When Ti₃NbC (space group C2/m) is calculated with r²SCAN, harmonic, the maximum phonon frequency (r2SCAN) is 641 cm^-1, the ω_min at cell-doubling q-points (r2SCAN, negative if imaginary) is 72 cm^-1, the upper edge divided by lower edge of the lowest-frequency gap in the r2SCAN phonon spectrum (set to 1 without a gap) is 1.03 and the volumetric heat capacity at 298 K in the harmonic approximation (r2SCAN) is 2.352 MJ/(m³·K).